First-principles data

formula; symmetry; functional; remark; net magnetization [μ_B/atom]
Hf9Os8Pd2; I4/mmm; DFT-PBE; -; 0.00
Na3HTe; Pm-3m, no. 221; DFT-r2SCAN; -; 0.00
BaSiH6; C2/c, no. 15; DFT-PBE; -; 0.00
BeCo4O5; I-4m2, no. 119; r2SCAN+U; -; 0.00
EuPt2Sb2; P4/nmm, no. 129; DFT-r2SCAN; -; 0.00
RbNi4O8; C2/m, no. 12; r2SCAN+rVV10; the magnetic order is undecided; 0.07
sodium hexafluoroantimonate; R-3, no. 148; DFT-PBE; -; 0.00
TlNpO3; P4/mbm, no. 127; DFT-r2SCAN; -; 0.40
YHS; P63/mmc; DFT-PBE; -; 0.00
Na7Mn2Cl9F2; Immm, no. 71; r2SCAN+U; -; 0.00
Ca4FeO5; R-3m; r2SCAN+rVV10; the magnetic order is undecided; 0.40
MoOF2; Cc, no. 9; r2SCAN+U; -; 0.00
KLi2EuTe4; I4mm; r2SCAN+rVV10; the magnetic order is undecided; 0.86
TiP2Se3S3; P-1, no. 2; DFT-r2SCAN; -; 0.00
CaYCrO4; Cmc2_1, no. 36; r2SCAN+U; -; 0.00
G-phase V6Ni16Si7; -; DFT-PBEsol; the magnetic order is undecided; 0.00